Calculations on oxygen adsorbed on a single atomic layer of iridium on palladium (111) subjected to -2% strain with the mean of r2SCAN and BEEF-vdW yield a O adsorption energy at 1/4 ML of -2.06 eV, a O adsorption energy from 1/4 to 1/2 ML of -1.57 eV and an energy of swapping the top two layers under oxygen of 0.17 eV/atom.

Calculations on B substituting for Si in atomic layer 2 of the interface between amorphous Ti0.50Si0.50 and Si (site 4, coordinated by 3 Ti and 3 Si, sample 14) with HSE06 + spin-orbit coupling yield a segregation energy from the bulk of -0.75 eV and a shift of the electron barrier of 0.220 eV.

Calculations on a-Ni0.50Si0.50/Si (contact sample 4, dopant: B_Si, plane 3, site 1, NN: 4 Si) with HSE06 + spin-orbit coupling yield a segregation energy from the bulk of -0.26 eV and a shift of the electron barrier of 0.573 eV.

With LDA (CP2K, on a learned potential's structure, grid ry: 600, mesh ang: 28, transmission mesh ang: 130), we obtain for a (11-21) grain boundary in Ru with its roomy atom taken out and its tight atom taken out a specific resistance of 0.402 fΩ m².

Calculations on Si hopping along O-Si⁴⁺-O at a Si(110)/SiO2 interface, model D (around 12: Si-O-Si 128° and 127°) with r2SCAN (VASP, relaxed, arrangements: 6) yield a formation energy relative to the atom in crystalline Si of 3.46 eV.

Calculations on oxygen on W(110) at -2% strain with the mean of r2SCAN and BEEF-vdW yield a O adsorption energy at 1/4 ML of -4.07 eV, a O adsorption energy from 1/4 to 1/2 ML of -3.97 eV and an energy of swapping the top two layers under oxygen of 0.00 eV/atom.

Calculations on a Σ7 (123) CSL boundary in tungsten with solute N in interstitial void 1 with r2SCAN (CP2K, on a learned potential's structure, mesh ang: 48, transmission mesh ang: 220) yield a specific resistance of 1.285 fΩ m².

With r2SCAN (our DFT code, unrelaxed, k points: 4), we obtain for substitutional Ga on Si site 1 (2 Ti and 4 Si neighbors) in the film of the amorphous Ti0.50Si0.50/Si contact (sample 6) a segregation energy from the bulk of -0.75 eV and a shift of the electron barrier of 0.126 eV.